Calculated properties

CoMn(11-20) (P-6m2), 6.1 Å thick film by GGA-PBEsol (remark: doubtful) => surface energy 3.26 J/m²
FeCoNi (P2/m), (001) surface, 18.2 Å film by GGA-PBE => net moment 1.69 μB per atom